Calculated properties

Al2CoNi intermetallic [P4/mmm] was studied in DFT-PBE, where its E_form equals -0.6 eV atom⁻¹.